| Compound | Space group | Case | Theory | Remark | Result |
|---|---|---|---|---|---|
| 3-atom cluster of magnesium on an α-cristobalite SiO₂(101) slab terminated with 4.9 single silanols nm⁻² | - | lowest-energy structure found, unreacted with the surface | rev-vdW-DF2 | the same calculation in r2SCAN+rVV10 missed its lab check; may include a change of the surface itself | cluster binding energy per atom vs. separated adatoms on the surface (positive = bound) 0.14 eV; energy required to detach a single atom from the cluster onto the bare surface as an isolated adatom 0.32 eV; energy per metal atom referenced to the bulk phase of the metal 1.07 eV; per-atom atomization energy of the supported cluster, to free atoms and the bare surface 0.31 eV |
| rutile GeO2 | P42/mnm | vanadium (V, which isn't a vacancy) on Ge's site, net spin 0 μB at charge +1 and 1 μB at charge 0 | HISS + one-dimensional multiphonon theory with HSE06 coupling | other routes probably dominate; such values missed their lab check badly, and real capture can be far faster | direct MPE hole capture cross section at 300 K (initial charge 0) 5.2e-20 cm² |
| aqueous equilibrium [GeF(H₂O)₂]⁺ + H₂O ⇌ [GeF(OH)(H₂O)₂] + H⁺ | - | - | PBE0-D3(BJ)/SMD//B3LYP-D4 with no outer waters and a literature proton hydration energy | the same calculation in ωB97M-V/SMD missed its lab check; the method's mean absolute error on like measurements is 4.1 log units | ionisation constant pKa at 25 °C -0.9 |
| Ni(111) carrying one adatom | - | reaction Ni* + 2 Htfac(g) → Ni(tfac)2(g) + H2(g) (tfac = trifluoroacetylacetonate) at the added Ni atom (originally bonded to 3 Ni), 1.30 nm² surface cell | rev-vdW-DF2//r2SCAN+rVV10 | not checked against measurements; another spin state is close in energy | total reaction energy per atom removed -0.64 eV |